Calculated properties

According to r2SCAN, Pd$_3$Se (space group I$\bar{4}$, #82) has a formation energy per atom of -0.17 eV/atom.
According to SevenNet-0 (machine-learned potential), LaScO2S (space group Cmcm) has a formation energy per atom of -3.02 eV/atom.
At the TPSS level, SrCaScAgTe4 (space group P2/m) shows a formation energy per atom of -1.22 eV/atom.
At the PET-MAD-S 1.6 (machine-learned potential) level, CaMg$_5$Cu$_2$ (space group Immm, #71) shows a formation energy per atom of -0.06 eV/atom.
At the r2SCAN level, TlHgCl$_3$ (space group Pnma, #62) (remark: doubtful: it includes the strain energy of another functional's geometry) shows a formation energy per atom of -0.95 eV/atom.
At the r2SCAN level, Au$_2$GeSb (space group Pmmn, #59) shows a formation energy per atom of 0.08 eV/atom.
At the r2SCAN level, CaCo4In6 (space group I-42m) shows a formation energy per atom of -0.09 eV/atom.
At the r²SCAN+D3(BJ) level, GaAlB2N4 (space group P3m1) shows a formation energy per atom of -0.87 eV/atom.
At the r2SCAN level, Lu$_3$NiGa$_2$In$_3$ (space group P$\bar{6}$2m, #189) shows a formation energy per atom of -0.63 eV/atom.
At the r²SCAN+SOC level, TiVMo2N4 (space group P3m1) (remark: doubtful: it includes the strain energy of another functional's geometry) shows a formation energy per atom of -0.97 eV/atom.
According to PBEsol, CaMg$_3$Nb$_2$N$_6$ (space group P1, #1) has a formation energy per atom of -1.17 eV/atom.
At the r2SCAN level, ordered Ga$_{0.75}$Al$_{0.25}$As (space group Amm2, #38) shows a formation energy per atom of -0.50 eV/atom.